| formula | symmetry | system | theory | result |
|---|---|---|---|---|
| In1 N6 Sc2 Y3 | Cm | - | SevenNet-l3i5 (machine-learned potential) | formation energy -1.4 eV/atom |
| Al2 As2 In1 Sb1 | Imm2 | - | PBEsol | electron effective mass 0.05 m_e |
| Sc3Y2N5 | I4/mmm | - | MACE-MPA-0 (machine-learned potential) | formation energy -1.8 eV/atom |
| Al4 S1 Se3 | P3m1 | - | PBE+D3(BJ) | volume 24 Å³/atom |
| C1 Mn1 O4 Pb1 | Pnma | - | PBE+U | lattice constant a 7.148 Å; lattice constant b 6.468 Å; lattice constant c 8.776 Å |
| Al2 Hf1 O6 Pb1 | P4/mmm | - | PBE | electron effective mass 0.50 m_e |
| Al2 C3 Zr5 | R-3m | on the lattice of Ti5Al2C3 | PBEsol | mean distance to the nearest neighbour 2.272 Å; mean distance from the Zr site to its first shell of neighbours 2.172 Å |
| Al2 In2 S3 Se1 | Pm | +1.5% biaxial strain in the (010) plane | PBEsol | hole mass (harmonic mean over directions) 0.557 m_e; energy relative to the unstrained cell 2.917 meV/atom; mean in-plane stress, positive in tension 1.397 GPa |